Calculations on a Si atom (bonded to 4 Cl) of intact adsorbed SiCl4 on bare β-Si3N4(10-10) (coverage 0.76 per nm²) with r2SCAN ΔSCF on r2SCAN+rVV10 geometries (remark: not checked against measurements; at best metastable, as a reacted form is lower) yield an initial-state part of the Si 2p3/2 shift (relative to Si bonded to 4 Cl in gaseous SiCl4) of 1.21 eV.

With r2SCAN ΔSCF on r2SCAN+rVV10 geometries, we obtain for a Si atom (in C3H9ClSbSeSi; bonded to 3 C and Se) of the adsorbed product of the step O-SbCl2* + Se(SiMe3)2 → O-SbCl(Se(SiMe3))* + SiMe3Cl (earlier: SbCl3 binds at O-H and loses Cl as HCl) on α-cristobalite SiO2(101) with 4.9 single silanols per nm² (coverage 0.61 per nm²) (remark: not checked against measurements; the product may have lower forms) an initial-state part of the Si 2p3/2 shift (relative to Si bonded to 3 C and Se in gaseous Se(SiMe3)2) of 0.44 eV.